Within DD-r2SCAN, B on Si's site next to interstitial H in diamond cubic Si (space group Fd-3m) (in its lowest form at each charge) is found to have a P_min (q = 0), lowest principal value of the elastic dipole tensor Pij (P > 0 for expansion) of -6.3 eV, a P2 (q = 0), elastic dipole tensor eigenvalue with P1 ≤ P2 ≤ P3 (positive for expansion) of -6.3 eV and a highest principal component of the elastic dipole tensor, P_max (charge state 0, positive for expansion of the host) of -0.3 eV.
Within rev-vdW-DF2, Si2 on Si-terminated tetragonal WSi2(112) (remark: the surface itself rearranges) is found to have a minimum Si-Si bond length between adsorbate and surface of 2.33 Å, a shortest Si–W bond length between adsorbate and surface of 2.75 Å and a d_Si–Si of the adsorbed species of 2.40 Å.
Within r²SCAN, Ta at the symmetric [1-210] tilt grain boundary with (20-21) boundary plane in hcp Ru (segregation site: most compressed Ru, boundary area per solute atom = 0.72 nm²) (remark: this method missed its lab check) is found to have a dopant or impurity segregation energy, bulk Ru substitutional site as zero (negative if trapped) of 0.12 eV.
Interstitial B in alpha-quartz SiO2 (space group P3221) (in its lowest form at each charge) was studied in HSE (remark: not checked against measurements), where its (+1/-1) charge transition level above the VBM at -1.5% hydrostatic volume change equals 4.748 eV, its (+1/-1) charge transition level above the VBM at +1.5% hydrostatic volume change equals 4.724 eV, its ε(+1/-1) − E_VBM at -2% biaxial (001) strain equals 4.826 eV, its thermodynamic transition level (+1/-1) relative to the valence band maximum, uniaxial stress along [100] giving -1% strain, energetically preferred orientation equals 4.767 eV and its thermodynamic transition level (+1/-1) relative to the valence band maximum, uniaxial stress along [100] giving +1% strain, energetically preferred orientation equals 4.750 eV.
A Cl atom (bonded to Hf; one of 4 alike) of intact adsorbed HfCl4 on AlN(10-10) surface with every topmost Al capped by one NH2 and every topmost N by one H (1.08 nm⁻² coverage) was studied in PBEsol ΔSCF on r2SCAN+rVV10 geometries (remark: not checked against measurements), where its Cl 2p3/2 CLS vs. Hf-bonded Cl in gas-phase HfCl4 equals -3.64 eV.
One He atom in BPSG with an atomic ratio B:P:Si = 3:2:14 (modeled as Si28B6P4O75) (bottleneck in one cell, ring of 7 Si + 1 B + 3 P + 11 O, center 2.42 Å from the closest atom of the pristine glass, closest contact d(He–O) = 2.48 Å) was studied in transition-state theory on r2SCAN+rVV10 (remark: not checked against measurements; the glass is a bond-switching model; uncertain by an order of magnitude or more; a real film may be far more permeable), where its log10(P in mol/m/s/Pa) for the given cell, dilute-gas regime, 25 °C equals -14.9, its log10(P in mol/m/s/Pa) for the given cell, dilute-gas regime, 200 °C equals -14.1, its log10(P in mol/m/s/Pa) for the given cell, dilute-gas regime, 400 °C equals -13.7 and its log10(P in mol/m/s/Pa) for the given cell, dilute-gas regime, 900 °C equals -13.2.
Within r²SCAN, H interstitial in amorphous In2O3 (in charge state +1, bonded as H–O(In)3 with O–In distances 2.17, 2.21, 2.38 Å, next O 2.35 Å from H) (remark: a learned potential made the glass; this method's wavenumbers just missed their lab check) is found to have a ν_O-H (harmonic) of 3681 cm^-1, an interatomic distance of the O–H bond of 0.971 Å and a Bader net charge on hydrogen of 0.60 e.
H2O adsorbed on a full inhibitor layer of butylamine (bound by BuNH2 + OH* → C4H10N* + H2O; 4.2 per nm²) on amorphous HfO2 film surface with an areal OH density of 6.7/nm² (in-plane cell area 1.19 nm²) was studied in transition-state theory on r2SCAN+rVV10 (remark: this method missed its lab check on layers' densities and losses; one patch of a glass that a learned potential made), where its Arrhenius Ea for molecular desorption at 250 °C equals 0.81 eV, its base-10 logarithm of the Arrhenius A factor for non-dissociative desorption in s⁻¹ at 250 °C equals 17.0, its common logarithm of k_des in s⁻¹ for the molecularly adsorbed species leaving intact at 150 °C equals 7.3, its common logarithm of k_des in s⁻¹ for the molecularly adsorbed species leaving intact at 250 °C equals 9.1, its common logarithm of k_des in s⁻¹ for the molecularly adsorbed species leaving intact at 350 °C equals 10.4 and its common logarithm of k_des in s⁻¹ for the molecularly adsorbed species leaving intact at 450 °C equals 11.3.
chlorine interstitial defect in a-Ga-Zn-O, Ga/Zn = 2/1 (relative to ½Cl2 with EF at the conduction band minimum, for a site whose q = -1 configuration is chloride, Cl bridging Zn at 2.29 Å and Ga at 2.42 Å) was studied in HISS (remark: a learned potential made the glass; not checked against measurements; one site in one model), where its defect formation energy E^f[X^q] for q = -1 equals -1.61 eV.
Within a collision-limit estimate on CCSD(T)//PBE0-D3(BJ), the gas-phase reaction Ru(acac)2(CO)2 → Ru(acac)2(CO) + CO (acac: acetylacetonato) (remark: not checked against measurements) is found to have a log10 of the upper limit to the high-pressure-limit rate constant (s⁻¹) at 200 °C of -0.3, a log10 of the upper limit to the high-pressure-limit rate constant (s⁻¹) at 300 °C of 2.9 and a log10 of the upper limit to the high-pressure-limit rate constant (s⁻¹) at 400 °C of 5.1.
Within r2SCAN-D4/SMD//B3LYP-D4, Si–O bond scission by H3PO4(aq) at Si(OH)2-O in the Si(OH)2O(SiH2O)2 ring model of strained SiO2 (1 M etchant, 3 more waters treated explicitly, associative channel) (remark: this method missed its lab check) is found to have a ΔG(separated reactants → reactant complex) at 25 °C of 9.6 kJ mol⁻¹, a ΔG_TS1 relative to the sum of the isolated reactants (Si–O bond making, T = 25 °C) of 60.6 kJ mol⁻¹, a Gibbs free energy of the first intermediate (adduct) relative to the separated reactants at 25 °C of 42.9 kJ mol⁻¹, a ΔG(separated reactants → TS2) at 25 °C (H transfer) of 47.6 kJ mol⁻¹, a Gibbs free energy change from the separated reactants to the second intermediate, an adduct, at 25 °C of 46.6 kJ mol⁻¹ and a Gibbs free energy of the third transition state (Si–O cleavage with 2 H transfers) relative to the separated reactants at 25 °C of 63.7 kJ mol⁻¹.
t-phase HfO2 (space group P42/nmc) with 6.25 cation% Si (on a (111) polar-phase template at +2% epitaxial strain, in its own energetically favored orientation, one Hf30Si2O64 quasirandom configuration) was studied in GGA-PBEsol (remark: the same calculation in r2SCAN+rVV10 missed its lab check; the polar phase is strongly distorted; the tetragonal cell is distorted, and is tetragonal only on average), where its film energy relative to the polar orthorhombic phase (Pca2_1) film equals -21.8 meV per formula unit.